DFT results

## Hg2NaCs3Cl8 (space group P-3m1)
r²SCAN+rVV10 results
quadrupole coupling size (Hg): 189 MHz
highest NQR line (Hg): 94.6 MHz

## KLiPO3F·H2O (space group P21/c), temperature: 300 K
DFT (r2SCAN) results
heat capacity weighted anharmonic linewidth percent of frequency: 4.0

## Mn2FeO4 (space group C2/c)
r²SCAN+U results
site moments (Fe): -3.94 μB

## ScAuO2 (space group R-3m)
DFT (r2SCAN) results
hole polaron mass: 0.65 m_e

## a-S5Sb38Se57
DFT (r2SCAN) results
static dielectric constant: 22.435

## In6IrCa (space group P4/mmm), 193Ir Mössbauer effect
DFT (r2SCAN) results
quadrupole splitting (Ir): -0.24 mm/s
field gradient Vzz (Ir): -1.54 ×10²¹ V/m²
field gradient's asymmetry (Ir): 0.00

## SiO2 on Si(001), graded model
r²SCAN with HSE06 band edges results
remark: the glass was annealed by switching bonds; this method missed its lab check
hole barrier: 3.53 eV
photoemission threshold: 3.64 eV

## IrCuRbBr6 (space group C2), 193Ir Mössbauer effect
r²SCAN+rVV10 results
quadrupole splitting (Ir): -0.59 mm/s
field gradient Vzz (Ir): -3.77 ×10²¹ V/m²
field gradient's asymmetry (Ir): 0.22

## HfTe5 (space group Cmcm), valence-band holes
r²SCAN+SOC results
remark: The undoped crystal's own electrons and holes change the coefficient by 10 μV/K or more up to 10¹⁹ per cm³ at 300 K, up to 10²⁰ at 600 K and up to 10²⁰ at 900 K, and the second set's often at heavier doping and lower temperature too. Those values, of which some even have their sign reversed, hang on the overlap, and on giving electrons and holes the same relaxation time. r2SCAN can close a real gap. HSE06 gives these bands a gap of 0.06 eV
highest power factor over relaxation time (600 K): 28 ×10¹⁰ W/(m K² s)

## IrLa2Ge3 (space group P6/mmm)
DFT (r2SCAN) results
field gradient Vzz (Ir): 31.8 ×10²¹ V/m²
field gradient's asymmetry (Ir): 0.00
quadrupole coupling size (Ir): 628 MHz
highest NQR line (Ir): 314 MHz
field gradient's asymmetry (Ge): 0.00

## GaMnCu2Te4 (space group I-42m)
r²SCAN+SOC results
magnetic anisotropy constant: 0.057 MJ/m³
magnetic anisotropy energy: 0.077 meV per magnetic atom

## Zr2Ir2Al (space group Immm)
DFT (r2SCAN) results
field gradient Vzz (Ir): 23.7 ×10²¹ V/m²
field gradient's asymmetry (Ir): 0.95

## HfIrPdZn (space group I-4m2), 193Ir Mössbauer spectrum
DFT (r2SCAN) results
quadrupole splitting (Ir): 0.57 mm/s
field gradient Vzz (Ir): 3.67 ×10²¹ V/m²
field gradient's asymmetry (Ir): 0.00

## AuAsF7 (space group P21/c)
r²SCAN+rVV10 shifted to the HSE06 gap results
Abbe number: 4.7

## orthorhombic IrSi(101)/cubic PbS(100) interface
r²SCAN+rVV10 with HSE06 band edges results
remark: this method failed a lab check: a barrier's change between two metals on one substrate
electron barrier: 0.10 eV

## cubic ScS(100) grown on tetragonal NbAs(001)
r²SCAN+rVV10 results
remark: the work of separation and contact potential missed their lab checks
work of separation: 1.09 J/m²
shortest distance across: 2.77 Å
contact potential: -1.70 eV